DFT results

When thermal ALD of Ru on Ru(0001) from RuCl4, then SiH4 (doses: 10 Pa for 2 s then 100 Pa for 10 s, with 5 s purges) is calculated with a mean-field microkinetic model on rev-vdW-DF2 (worse than guessing on published processes) (remark: this model missed its lab check; some by-products' volatility is assumed; by-products leave only because the model's crowding weakens their binding; self-limited growth), the net Ru growth per cycle at 300 °C is 11 atoms/nm².

We ran HSE06 on r2SCAN+rVV10 geometries on B:AlN (layered hexagonal, held planar, 8.33 cat.% B, full dopant columns along [0001]) (relaxed lattice, Al₄₄B₄N₄₈ simulation cell) (remark: not checked against measurements) and found that its E − E_wz is 321.3 meV per formula unit.

When gaseous SiH2F(NsBu2) (name: (di-sec-butylamino)fluorosilane) is calculated with B2GP-PLYP-D3(BJ)//ωB97X-D3(BJ) (remark: not checked against measurements), the vertical ionisation energy (VIE) is 8.44 eV and the adiabatic ionization potential is 7.94 eV.

We ran r2SCAN+rVV10//rev-vdW-DF2 on the elementary step MoI₄(ads) + Si(ads) → MoI₃(ads) + SiI(ads) on tetragonal MoSi₂(112) with Si termination (remark: this method puts whole depositions too far uphill; the surface itself rearranges) and found that its ΔE_r (each adsorbed species calculated separately) is -1.42 eV.

When the etch step (*N)3SiF + HCl(g) → (*N)2SiClF + *NH (HCl breaking the Si-N back bond) on Si₃N₄ (amorphous, surface F: 4.3 nm⁻², surface NH: 4.3 nm⁻²) (site: Si, initial bonds: F 1.58 Å, N 1.73 Å, N 1.77 Å, N 1.80 Å, bond broken: 1.77 Å, cell area: 1.16 nm²) is calculated with r2SCAN+rVV10 (remark: one patch of a glass that a learned potential made; one site of one small amorphous model; the saddle covers only a later part of the step; the surface is metastable, as it has a lower form), the ΔZPE‡ (relative to the adsorbed state) is 0.08 eV and the zero-point vibrational energy (ZPVE) contribution to the transition state energy relative to isolated reactants is 0.12 eV.

When HF-mediated Ge–O bond scission in the GeO₂ model cluster Ge(OH)F₂-OGe(OH)₃ in water (1 M etchant, 3 more waters treated explicitly, associative channel) is calculated with LC-ωPBE-D3(BJ)/SMD//B3LYP-D4 (remark: this method missed its lab check; in ωB97M-V/SMD it lies below a neighboring minimum, so is no barrier from that side), the Gibbs energy of activation for TS1 measured from the separated reactants (Ge-F formation and H transfer, 25 °C) is 21.2 kJ/mol, the free energy of the third activated complex (H transfer) relative to the sum of the individual reactant free energies at 25 °C is -9.0 kJ/mol and the G(TS4) − G(separated reactants) for H transfer at 25 °C is -2.8 kJ/mol.

When an O atom (neighbours Zn at 1.96 Å (which has 4 O), Zn at 2.06 Å (5 O), In at 2.11 Å (4 O), In at 2.17 Å (6 O)) in amorphous phase of In-Ga-Zn-O with 2:1:2 cation stoichiometry (quenched structure 1, no defects, broadening of 1 eV, energy axis shifted so the ZnO peak matches experiment) is calculated with r2SCAN with a full core hole (remark: not checked against measurements; a learned potential made the glass), the O K-edge σ_abs at peak 1 of 2 is 1.23 Mb and the O K-edge XANES peak height (absolute cross section, 2nd of 2 peaks) is 0.55 Mb.

We ran B2GP-PLYP-D3(BJ)//ωB97X-D3(BJ) on the gas-phase dissociative ionization e⁻ + IrO2H → IrO2 + H⁺ + 2 e⁻ (remark: not checked against measurements) and found that its 0 K thermochemical threshold energy is 17.05 eV.